Calculated properties

Task: estimate the r2SCAN meta-GGA result for Zn2Rh2LaB (P4/mmm).
Answer: mean Bader basin volume (La) 21.8 Å³, mean Bader basin volume (Rh) 18.0 Å³, mean Bader basin volume (Zn) 15.9 Å³ and mean Bader basin volume (B) 8.7 Å³